{"formula": "BeCd4Se5", "sg": "I-4, tetragonal", "xc": "GGA-PBEsol", "remark": "doubtful", "mean electronic relative permittivity": 7.524, "long-wavelength refractive index (mean over directions)": 2.743}
{"formula": "NiPdSi4", "sg": "P4/mmm, tetragonal", "xc": "LDA", "volume [Å³/atom]": 14.2}
{"formula": "Cd2ZnS3", "sg": "P63mc", "xc": "r2SCAN+D4", "volume [Å³/atom]": 23.1}
{"formula": "Cd4SrO5", "sg": "I4/m", "xc": "WC", "volume [Å³/atom]": 13.6}
{"formula": "HgMg2O3", "sg": "Cmcm, orthorhombic", "xc": "r²SCAN", "density of states within about 0.4 eV of the Fermi level [states/eV per atom]": 0.050}
{"formula": "ClFr2I5Mn", "sg": "I4mm, tetragonal", "xc": "LAK", "largest spin moment on one atom [μB]": 3.649}
{"formula": "LaLuNb2O8", "sg": "I-4, tetragonal", "xc": "SevenNet-0+D3(BJ) (machine-learned potential)", "lowest optical phonon at the zone centre (negative if imaginary) [cm⁻¹]": 91.96}
{"formula": "BiYZr", "sg": "I4/mmm, tetragonal", "case": "fixed ScZrBi cell", "xc": "PET-OMAD-S (machine-learned potential)", "lowest optical phonon at the zone centre (negative if imaginary) [cm⁻¹]": 68.82}
{"formula": "CuAgS4O10", "sg": "P-1", "case": "on the lattice of CuAgSe4O10", "xc": "rVV10", "remark": "without LO-TO splitting", "highest zone-center phonon [cm-1]": 1005}
{"formula": "ordered Ba2Zn0.5Cd0.5", "sg": "Cmmm, orthorhombic", "case": "(001) in-plane biaxial strain of -3%", "xc": "HSE", "density of states within about 0.2 eV of the Fermi level [states/eV per atom]": 0.858, "energy relative to the unstrained cell [meV/atom]": 8.639, "mean in-plane stress, positive in tension [GPa]": -1.039}
{"formula": "yttrium orthovanadate", "sg": "I4_1/amd, tetragonal", "case": "+1.5% [001]/[100] shear strain", "xc": "MACE-MPA-0+D3(BJ) (machine-learned potential)", "lowest optical phonon at the zone centre (negative if imaginary) [cm⁻¹]": 101.6}
{"formula": "K2CaSn2S4", "sg": "C2/m", "case": "+3.6% biaxial strain in the (100) plane", "xc": "GGA-PBEsol", "volume [Å³/atom]": 30.6}